{"compound": "Cu₂ZnGeS₄(110) covered by CdZnTe₂(100) [zincblende (110)]", "method": "r²SCAN+rVV10 with HSE06 band edges", "VBO (CdZnTe₂ − Cu₂ZnGeS₄) [eV]": 0.75, "CBO (CdZnTe₂ − Cu₂ZnGeS₄) [eV]": 0.62}
{"compound": "AlGaAs₂(100) [zincblende (110)] covered by AlInAs₂(100) [zincblende (110)]", "method": "r²SCAN+rVV10 with HSE06 band edges", "remark": "not checked against measurements", "VBO (AlInAs₂ − AlGaAs₂) [eV]": 0.15, "CBO (AlInAs₂ − AlGaAs₂) [eV]": -0.21}
{"compound": "I-42d MgGeAs2(110) on I-42d CdSiAs2(110), fit 2", "method": "r²SCAN+rVV10 with dielectric-dependent hybrid r²SCAN band edges", "remark": "this method missed its lab check", "VBO (MgGeAs₂ − CdSiAs₂) [eV]": -0.09, "CBO (MgGeAs₂ − CdSiAs₂) [eV]": 0.06}
{"compound": "ZnSnP₂(110) covered by AlAs(110)", "method": "r²SCAN+rVV10 with HSE06 band edges", "remark": "not checked against measurements", "VBO (AlAs − ZnSnP₂) [eV]": -0.19, "CBO (AlAs − ZnSnP₂) [eV]": 0.07}
{"compound": "Cmcm MgTi2O5(001) on Pmn21 AgCu2PS4(010)", "method": "r²SCAN+rVV10 with HSE06 band edges", "VBO (MgTi₂O₅ − AgCu₂PS₄) [eV]": -0.78, "CBO (MgTi₂O₅ − AgCu₂PS₄) [eV]": 1.18}
{"compound": "R-3m RbLuS2(0001) on P4/nmm BaHI(001)", "method": "r²SCAN+rVV10 with HSE06 band edges", "VBO (RbLuS₂ − BaHI) [eV]": 3.37, "CBO (RbLuS₂ − BaHI) [eV]": 3.11}
{"compound": "Pnma CaMnO3(100) on P2/c Lu2WO6(001)", "method": "r²SCAN+rVV10 with HSE06 band edges", "VBO (CaMnO₃ − Lu₂WO₆) [eV]": -0.49, "CBO (CaMnO₃ − Lu₂WO₆) [eV]": -3.32}
{"compound": "cubic CdSe(110) covered by AlInAs₂(112) [zincblende (110)], lattice match 2", "method": "r²SCAN+rVV10 with HSE06 band edges", "remark": "not checked against measurements", "VBO (AlInAs₂ − CdSe) [eV]": 0.62, "CBO (AlInAs₂ − CdSe) [eV]": 0.63}